{"compound": "a-InGaZnO4 (6.9 OH/nm²)", "system": "band of the Ga-O stretch of OH bonded to Ga (one mode per cell) at the reacting site after the step O-AlCl2* + H2O → O-AlCl(OH)* + HCl (earlier: AlCl3 monomer binds at O-H and loses Cl as HCl), 1.2 nm² cell", "method": "r²SCAN+rVV10", "remark": "one small patch, and a learned potential made the glass; noisy force constants; the product may have lower forms", "Cartesian force constant between the bond's two atoms (along the bond) [eV/Å²]": 15.8}